DFT results

Calculations on an O atom (bonded to 1 In and 3 Zn at 2.02 to 2.10 Å) in amorphous In-Ga-Zn-O (In:Ga:Zn = 1:3:2) (pristine, quenched model 4) with LAK on r2SCAN geometries (remark: such values missed their lab check; a learned potential made the glass) yield a quadrupole coupling C_Q of ¹⁷O of -1.82 MHz. Calculations on the aqueous reaction HBr + Ti(OH)3(NHTi(OH)3) → Ti(OH)3(NH2) + TiBr(OH)3 (undissociated molecules at 1 mol/L in pure water, no explicit solvent) with ωB97M-V/SMD//B3LYP-D4 (remark: checked against only a few measurements) yield a Gibbs energy of reaction at 25 °C of -111.7 kJ/mol and an electronic energy of reaction of -105.8 kJ/mol. With rev-vdW-DF2//r2SCAN+rVV10, we obtain for the reaction Ga (adatom) + Al (top layer) → Ga (top layer) + Al (adatom) (incorporation of an adatom) on clean AlN(10-10) (1.23 nm² cell) (remark: not checked against measurements) an incorporation energy (negative if favourable) of 1.53 eV. With rev-vdW-DF2, we obtain for a parallel bilayer of PtSe2 on ZrS2 in AbC CaB stacking (stacking order: bottom → top, anions: uppercase, in-plane lattices: strained to match) (remark: not checked against measurements; sensitive to the choice of valence shells) an energy relative to AbC AbC stacking of 90.50 meV per unit cell and an interlayer spacing between the facing atomic planes of 3.566 Å. Calculations on the reaction O-H* + HfCl4 → O-HfCl3* + HCl on hydroxylated hexagonal La2O3(0001) (10.0 OH/nm²) (slab cell with a surface area of 1.20 nm²) with rev-vdW-DF2//r2SCAN+rVV10 (remark: not checked against measurements; other bonds change too; the slab has a lower form; the surface has many forms, and lower ones may exist) yield a reaction energy (from the separated reactants to the adsorbed products) of -2.33 eV, a reaction energy (from the separated reactants to the separated products) of -1.85 eV and a desorption energy of the gaseous product of 0.48 eV. With r2SCAN + a Boltzmann size-effect model, we obtain for B2 PdCu (Pm-3m, #221) ((110)-oriented single crystal, current in the (110) plane at 90° to [001], completely diffuse boundary scattering at the surfaces) (remark: not checked against measurements; its bulk resistivity comes from a calculation that missed its lab check) a square-wire resistivity at 295 K (5 nm wide) of 26.1 μΩ cm, a square-wire resistivity at 295 K (10 nm wide) of 14.9 μΩ cm and a square-wire resistivity at 295 K (20 nm wide) of 9.20 μΩ cm. With optB88-vdW//r2SCAN+rVV10, we obtain for the reaction PH2(tBu) → PH(tBu)* + H* (opening one of the surface's Si-O bonds; PH2(tBu) = (tert-butyl)phosphine) on SiO2 (amorphous, dried, strained exposed Si, 1.4 free OH/nm²) (slab cell with a surface area of 1.45 nm²) (remark: r2SCAN+rVV10 missed its lab check on barriers; one patch of a glass that a learned potential made; the slab has a lower form) an activation barrier (from the adsorbed state) of 1.38 eV and a transition-state energy (relative to the separated reactants) of 0.02 eV. Calculations on the gas-phase dissociative ionization e⁻ + CH3CF=CH2 → CH2=CF + CH3⁺ + 2 e⁻ (parent molecule: 2-fluoropropene) with PBE0-D3(BJ)//ωB97X-D3(BJ) yield a thermochemical threshold energy at 0 K of 14.44 eV. With rev-vdW-DF2, we obtain for Al(CH3)2Cl2(a) → Al(CH3)Cl2(a) + CH3(a) at the Al-terminated Al3Ta(110) surface (remark: a lower path, on which other bonds change too, may exist) a Al-C distance in the transition state (breaking bond) of 3.59 Å, a magnitude of the transition state's imaginary frequency (rigid slab) of 38 cm-1, a net Bader charge on the adsorbate in the transition state of -0.82 e and a zero-point correction to the forward barrier of -0.01 eV. Calculations on electron-impact ion-pair formation from gas-phase SiF2BrI giving SiFBrI⁺ and F⁻ with B2GP-PLYP-D3(BJ)//ωB97X-D3(BJ) (remark: not checked against measurements) yield a thermochemical threshold energy at 0 K of 10.78 eV. Calculations on the C recoil in cubic SiC (silicon carbide) (F-43m, #216) (primary knock-on atom with 4 bonds to Si, given 39.1 eV of kinetic energy along [0.32 -0.48 1], 26° from head-on with a bonded neighbor, aimed 0.8 Å wide of the Si atom 1.7 Å ahead, one 184-atom simulation at 0 K) with PBEsol on r2SCAN geometries (remark: not checked against measurements) yield a potential energy over the perfect crystal's (at the trajectory's highest frame) of 26.69 eV. Calculations on a random distribution of Cl on the N sublattice of tetragonal Mo2N (dimolybdenum nitride) (I41/amd, #141) (concentration 9% on the nitrogen sublattice, 3.1 per 100 sites overall) with PBEsol (remark: the perfect host distorts too; even the perfect host changes shape in PBEsol, so it may not keep this structure; not fully relaxed) yield a shortest distance from Cl to the nearest Cl of 2.67 Å, a shortest distance from Cl to the nearest N of 2.55 Å, a shortest distance from Cl to the nearest Mo of 2.22 Å, a shortest distance from N to the nearest N of 2.68 Å, a shortest distance from N to the nearest Mo of 1.99 Å and a shortest distance from Mo to the nearest Mo of 2.56 Å. With B2GP-PLYP-D3(BJ)//ωB97X-D3(BJ), we obtain for gaseous Os(OH)2⁻ (quartet, anion of: dihydroxoosmium) (remark: the doublet is spin-contaminated, so the true gap may differ much) an electronic energy of the doublet relative to the quartet of 0.48 eV. Calculations on the gas-phase dissociative electron attachment e⁻ + SiH2(vinyl) → SiH(vinyl) + H⁻ with B2GP-PLYP-D3(BJ)//ωB97X-D3(BJ) (remark: not checked against measurements) yield a thermochemical threshold energy at 0 K of 2.29 eV. With LAK, we obtain for orthorhombic Pt3Si (Pnma, #62) (relaxed using the r2SCAN functional, c the shortest axis and b the longest) a mean Fermi velocity of 4.86 ×10⁵ m/s. Calculations on B on O's site in monoclinic ZrO2 (P21/c) (on the 4e site with 3 Zr + 1 O neighbours at a mean 2.21 Å) with HSE06 (remark: a further charge may be stable) yield a highest stable charge of 5 e and a lowest stable charge of -3 e.